Computed values

According to DFT-r2SCAN, a Zn atom (neighbours O at 1.95, 2.00, 2.05, 2.13 and 2.26 Å; nearest metal Zn at 2.95 Å) in a-GaZnO (Ga:Zn = 1:2) (quenched structure 4, no defects) (remark: not checked against measurements; a learned potential made the glass) has an initial-state Zn 1s binding-energy shift (relative to its element's mean in the defect-free film) of -0.30 eV. At the LAK on r²SCAN geometries level, an O atom (bonded to 1 Ga and 3 Zn; 2.95 Å from the defect) at an O vacancy holding one H (charge +1; as H on metal; the missing O was bonded to 2 Ga and 1 Zn; nearest metals Zn at 1.9 Å, Ga at 2.0 Å, Ga at 3.1 Å, Zn at 3.3 Å and Zn at 3.5 Å) in a-GaZnO (Ga:Zn = 1:1) (remark: such values missed their lab check; a learned potential made the glass) shows a quadrupole coupling C_Q of ¹⁷O of -2.31 MHz. At the r²SCAN+rVV10 with HSE06 band edges level, Fe in an interstitial position in hexagonal molybdenum(IV) telluride (each chemical potential set to the energy per atom of the pure element) (remark: a lower state may be missing; not checked against measurements) shows a formation energy with Fermi level in mid gap of 1.35 eV and a most stable charge with Fermi level in mid gap of 1 e. At the r²SCAN+rVV10 level, ZrO2 (Pca2₁) doped with Ce at 12.5% of the cation sublattice (film orientation (001), biaxial strain 0%, one Zr28Ce4O64 SQS, switching path: uniform, via tetragonal) (remark: this method missed its lab check; real films switch at far lower fields) shows an intrinsic coercive field from the path's steepest slope (forward) of 7.0 MV/cm and an intrinsic coercive field from the path's steepest slope (backward) of 6.5 MV/cm. At the ωB97M-V/C-PCM//B3LYP-D4 level, H3PO4-assisted aqueous hydrolysis of the B-N bond in the boron nitride cluster model B(NH2)(OH)-NHB(NH2)2 (associative pathway, 3 additional explicit waters, etchant concentration 1 mol/L) (remark: this method missed its lab check; no saddle was found, so a constrained structure stands in for it) shows a Gibbs energy of the first transition state relative to the separated reactants (B-O forms, 25 °C) of 55.5 kJ/mol. At the DFT-r2SCAN level, an O atom (bonded to 1 In and 2 Ga; 2.89 Å from the defect) at interstitial H (charge -1; as a hydroxyl; nearest metals Ga at 2.5 Å, Ga at 2.6 Å, Ga at 2.8 Å, Ga at 3.0 Å and Ga at 3.2 Å) in amorphous In-Ga oxide (In:Ga = 1:5) (remark: such values missed their lab check; a learned potential made the glass; metals trap two of the electrons, and in HSE06 such forms are almost never as stable as charge +1; includes a lasting rearrangement of the glass) shows a quadrupole coupling C_Q of ¹⁷O of -4.80 MHz and a field-gradient asymmetry η of 0.74. At the r²SCAN+rVV10 level, 16-formula-unit rock-salt MgO supercell with 1 Zr_Mg and 2 Li_Mg (lowest-energy arrangement identified, zero stress, space group Cm (No. 8)) (remark: not checked against measurements) shows an effective coordination number of Li of 5.8, a largest displacement of Li from its ideal site of 0.13 Å, a mean bond length of Zr of 2.085 Å, a shortest bond of Zr of 2.044 Å, an effective coordination number of Zr of 6 and a largest displacement of Zr from its ideal site of 0.05 Å. According to RPBE//rev-vdW-DF2, CH3/Al-terminated θ-CuAl2(001) with 2.2 dmap nm⁻² preadsorbed (1.83 nm² cell, dmap: 1-dimethylamino-2-propoxide) (remark: the same calculation in rev-vdW-DF2 missed its lab check on clean surfaces; the surface itself rearranges; the clean surface's cell may differ in width) has a change in adsorption energy from the clean surface (positive if weaker) of 0.43 eV. At the r²SCAN ΔSCF level, Be on B's site next to a vacancy of N in h-BN (P63/mmc) (at the measured lattice, charge +2, atom: Be with 3 N at 1.56 to 1.89 Å, part of the defect) (remark: such values missed their lab check, which had only other elements) shows a core-level Be 1s binding-energy shift (relative to Be on B's site at charge -1) of 5.11 eV. According to LAK on r²SCAN geometries, an In atom (bonded to 6 O; 2.56 Å from the defect) at interstitial H (charge +1; as a hydroxyl; nearest metals Ga at 2.5 Å, In at 2.6 Å, Ga at 2.6 Å, In at 2.7 Å and In at 2.8 Å) in amorphous InGaZnO_x (In/Ga/Zn molar ratio 3/2/1) (remark: such values missed their lab check, which had only other elements; a learned potential made the glass) has a quadrupole coupling C_Q of ¹¹⁵In of -107 MHz. According to r²SCAN+rVV10, the etch step Br2(g) → Br (on 1 O) + Br (on 1 Zr) (Br2 breaking its Br-Br bond) on bare monoclinic ZrO2(-111) (1.33 nm² cell) (remark: not checked against measurements) has an adsorption energy before reaction (negative if bound) of -0.86 eV and a reaction energy (from the separated reactants to the product) of -0.70 eV. At the G₀W₀@r²SCAN + r²SCAN relaxation energies level, Pb on Ga's site in Ga3AlP4 (P-43m) (an ordered alloy) (remark: spin-orbit coupling matters here, and is left out; not converged with the cell's size; not checked against measurements) shows a transition level above valence band (+1/0) of 1.76 eV and a transition level above valence band (0/-1) of 2.17 eV.